DFT results

gas-phase dissociative ionization e⁻ + ZnMe(SiMe3) → ZnMe⁺ + SiMe3 + 2 e⁻
functional: r²SCAN-D4//ωB97X-D3(BJ)
remark: not checked against measurements
thermochemical threshold energy at 0 K: 10.17 eV